When the reaction Zn-O + HF → Zn-F + H-O of one molecule with one Zn-O bond in InGaZnO4 in the amorphous state (at one 1.99 Å bond picked for a low product, with the attacked Zn bonded to 4 O, and the leaving O to 1 Ga, 1 Zn and 1 In at angles of 100° and 116° to the bond, in the product) is calculated with r2SCAN+rVV10 (remark: a learned potential made the glass; other bonds change too; the molecule falls apart with no barrier), the partial charge of the attacked zinc from Bader analysis is 1.30 e, the Bader effective charge of the departing O atom is -1.30 e, the Bader charge on the F atom of the molecule is -0.79 e and the Bader charge q(H) of the transferred atom is 0.66 e.
When the reaction Zn-O + H2O → Zn-OH + H-O of one molecule with one Zn-O bond in Zn2SiO4 in the amorphous state (at one 1.93 Å bond picked for a low transition state, with the attacked Zn bonded to 4 O, and the leaving O to 1 Si and 2 Zn at angles of 107° and 117° to the bond, with the molecule beside it, before it reacts) is calculated with r2SCAN+rVV10 (remark: a learned potential made the glass; other bonds change too), the partial charge of the attacked zinc from Bader analysis is 1.31 e, the Bader effective charge of the departing O atom is -1.48 e, the Bader charge on the O atom of the molecule is -1.30 e and the Bader charge q(H) of the transferred atom is 0.66 e.